Calculated properties

At the r²SCAN-D4/SMD//B3LYP-D4 with no outer waters level, the aqueous conversion of [FeF3(H2O)2]⁻ (trigonal bipyramidal, quintet) to [FeF3(H2O)3]⁻ (octahedral, quintet) (balanced by liquid water) (remark: not checked against measurements) shows a ΔG° at 25 °C of 15.1 kJ/mol. According to ωB97M-V/SMD//B3LYP-D4 with 12 explicit outer waters and a learned potential's vibrations, the aqueous conversion of [Sn(C2O4)(H2O)2] (seesaw, singlet, ligand bound by 2 carboxyl O) to [Sn(C2O4)(H2O)3] (square pyramidal, singlet, ligand bound by 2 carboxyl O) (balanced by liquid water; ligand, in any protonation state: oxalate) (remark: not checked against measurements; unsure by about 10 kJ/mol) has a ΔG° at 25 °C of 12.0 kJ/mol. At the PBE0-D3(BJ)/SMD//B3LYP-D4 with no outer waters level, the aqueous conversion of [CrF3(OH)2(H2O)]²⁻ (octahedral, quartet) to [CrF3(OH)2]²⁻ (square pyramidal, quartet) (balanced by liquid water) (remark: not checked against measurements) shows a ΔG° at 25 °C of 12.3 kJ/mol. According to r²SCAN-D4/SMD//B3LYP-D4 with no outer waters, the aqueous conversion of [La(C2O4)(H2O)7]⁺ (capped square antiprismatic, singlet, ligand bound by 2 carboxyl O) to [La(C2O4)(H2O)8]⁺ (tricapped trigonal prismatic, singlet, ligand bound by 1 carboxyl O) (balanced by liquid water; ligand, in any protonation state: oxalate) (remark: not checked against measurements) has a ΔG° at 25 °C of 24.5 kJ/mol. According to ωB97M-V/SMD//B3LYP-D4 with no outer waters, the aqueous conversion of [Si(C2H4NO2)(OH)5]²⁻ (octahedral, singlet, ligand bound by 1 amine N) to [SiO2(C2H4NO2)(OH)]²⁻ (tetrahedral, singlet, ligand bound by 1 amine N) (balanced by liquid water; ligand, in any protonation state: glycinate) (remark: not checked against measurements) has a ΔG° at 25 °C of 9.6 kJ/mol. According to PBE0-D3(BJ)/SMD//B3LYP-D4 with no outer waters, the aqueous conversion of [CeF3(OH)]⁻ (tetrahedral, doublet) to [CeF3(OH)(H2O)]⁻ (trigonal bipyramidal, doublet) (balanced by liquid water) (remark: not checked against measurements) has a ΔG° at 25 °C of 3.7 kJ/mol. According to r²SCAN-D4/SMD//B3LYP-D4 with no outer waters, the aqueous conversion of [Bi(C6H5N3)(OH)(H2O)6]²⁺ (distorted dodecahedral, singlet, ligand bound by 1 ring N, protonated at ring N) to [Bi(C6H4N3)(H2O)7]²⁺ (dodecahedral, singlet, ligand bound by 1 ring N) (balanced by liquid water; ligand, in any protonation state: benzotriazole) (remark: not checked against measurements) has a ΔG° at 25 °C of 1.2 kJ/mol. According to LC-ωPBE-D3(BJ)/SMD//B3LYP-D4 with no outer waters, the aqueous conversion of [Al(C7H4O3)(H2O)4]⁺ (octahedral, singlet, ligand bound by 1 carboxyl O and 1 phenolic O) to [Al(C7H5O3)(OH)(H2O)3]⁺ (octahedral, singlet, ligand bound by 1 carboxyl O and 1 phenolic O, protonated at carboxyl O) (balanced by liquid water; ligand, in any protonation state: salicylate) (remark: not checked against measurements) has a ΔG° at 25 °C of 21.3 kJ/mol. At the LC-ωPBE-D3(BJ)/SMD//B3LYP-D4 with no outer waters level, the aqueous conversion of [Co(C5H10NO2S)(H2O)3]⁺ (octahedral, quartet, ligand bound by 1 amine N, 1 carboxyl O and 1 thioether S) to [Co(C5H10NO2S)(H2O)2]⁺ (square pyramidal, quartet, ligand bound by 1 amine N, 1 carboxyl O and 1 thioether S) (balanced by liquid water; ligand, in any protonation state: L-methioninate) (remark: not checked against measurements) shows a ΔG° at 25 °C of 12.1 kJ/mol. At the ωB97M-V/SMD//B3LYP-D4 with no outer waters level, the aqueous conversion of [Cu(CH4N2S)(H2O)5]²⁺ (octahedral, doublet, ligand bound by 1 S) to [Cu(CH4N2S)(H2O)4]²⁺ (square pyramidal, doublet, ligand bound by 1 S) (balanced by liquid water; ligand, in any protonation state: thiourea) (remark: not checked against measurements; a structure keeps a stray imaginary mode) shows a ΔG° at 25 °C of -2.6 kJ/mol. According to r²SCAN-D4/SMD//B3LYP-D4 with no outer waters, the aqueous conversion of [Ru(HO2)2(OH)2(H2O)2] (octahedral, triplet, ligand bound by 2 O, protonated at O ×2) to [Ru(HO2)(O2)(OH)(H2O)2] (trigonal bipyramidal, singlet, ligand bound by 2 O, protonated at O) (balanced by liquid water; ligand, in any protonation state: peroxide) (remark: not checked against measurements) has a ΔG° at 25 °C of 10.5 kJ/mol. According to r²SCAN-D4/SMD//B3LYP-D4 with no outer waters, the aqueous conversion of [RuF3(H2O)3]⁺ (octahedral, triplet) to [RuF3(H2O)4]⁺ (capped octahedral, singlet) (balanced by liquid water) (remark: not checked against measurements) has a ΔG° at 25 °C of 100.5 kJ/mol.